When the gas-phase dissociative ionization e⁻ + Hdmpd → (CH3)2CCHC(CH2)2 + H⁺ + 2 e⁻ (parent molecule: 2,4-dimethyl-1,3-pentadiene) is calculated with CCSD(T)//ωB97X-D3(BJ), the reaction threshold energy from thermochemistry at 0 K is 17.38 eV.
When the gas-phase ion-pair formation e⁻ + GeCl3(dmae) → GeCl2(dmae)⁺ + Cl⁻ + e⁻ (dmae: 2-dimethylaminoethoxo) is calculated with PBE0-D3(BJ)//ωB97X-D3(BJ) (remark: not checked against measurements), the reaction threshold energy from thermochemistry at 0 K is 5.87 eV.